Computed values

With r²SCAN, we obtain for Sc2NS (R-3m) (spin-orbit: if heavy) a r2SCAN resistivity of a square wire of width 8 nm at 300 K, including any spin-orbit correction of 35.8 μΩ·cm. Calculations on LaNi2GeAs (P4/nmm) with r²SCAN yield a r2SCAN resistivity of a square wire of width 8 nm at 300 K, including any spin-orbit correction of 36.9 μΩ·cm, a Drude relaxation time at 300 K (r2SCAN, with any spin-orbit correction) of 9.9 fs, an electrical resistivity due to phonon scattering at 77 K in the Ziman approximation, using r2SCAN with any correction for spin-orbit interaction of 4.64 μΩ·cm, a r2SCAN plasma frequency of 4.41 eV, a temperature coefficient of the phonon-limited resistivity at 300 K (r2SCAN, with any spin-orbit correction) of 0.353 % per K and a ρ_max/ρ_min over directions (r2SCAN, SOC-corrected where applicable) of 1.44. With r²SCAN, we obtain for Nb3B2 (P4/mbm) a r2SCAN resistivity of a square wire of width 8 nm at 300 K, including any spin-orbit correction of 18.8 μΩ·cm, a Drude relaxation time at 300 K (r2SCAN, with any spin-orbit correction) of 24.5 fs, an electrical resistivity due to phonon scattering at 77 K in the Ziman approximation, using r2SCAN with any correction for spin-orbit interaction of 0.63 μΩ·cm, an unscreened free-carrier plasma energy (r2SCAN meta-GGA, any SOC correction included) of 4.72 eV, a temperature coefficient of the phonon-limited resistivity at 300 K (r2SCAN, with any spin-orbit correction) of 0.434 % per K and a ρ_max/ρ_min over directions (r2SCAN, SOC-corrected where applicable) of 1.70. With r²SCAN, we obtain for Zr3BeN (Cmcm) a r2SCAN resistivity of a square wire of width 8 nm at 300 K, including any spin-orbit correction of 45.2 μΩ·cm, a τ_Drude(300 K) of 6.85 fs, an electrical resistivity due to phonon scattering at 77 K in the Ziman approximation, using r2SCAN with any correction for spin-orbit interaction of 8.68 μΩ·cm, a r2SCAN plasma frequency of 3.30 eV, a temperature coefficient of the phonon-limited resistivity at 300 K (r2SCAN, with any spin-orbit correction) of 0.389 % per K and a ρ_max/ρ_min over directions (r2SCAN, SOC-corrected where applicable) of 3.14.